According to r2SCAN, ordered YCu2Ge1.5Si0.5 (P-4m2) has a density of states at the Fermi level of 0.33 per eV per atom.
At the r2SCAN level, CsTcO4NCl (P212121) shows a main component Vzz of the EFG tensor at Cs of -3.37 ×10²¹ V/m², a Cs quadrupolar asymmetry parameter ηQ of 0.98, a magnitude of the Cs quadrupole coupling constant of 0.280 MHz, a max. NQR freq. (Cs) of 0.054 MHz, a main component Vzz of the EFG tensor at Tc of 19.8 ×10²¹ V/m² and a Tc quadrupolar asymmetry parameter ηQ of 0.54.
According to r2SCAN, Ru3CrNb4 (P4/mmm) has an average imaginary part of the interband relative permittivity (800–2500 nm) of 45.
According to r²SCAN+rVV10, Hg3Te2Cl2 (I213) has a mean Hg Bader volume of 25.1 Å^3, a mean Te Bader volume of 34.7 Å^3 and a mean Cl Bader volume of 28.6 Å^3.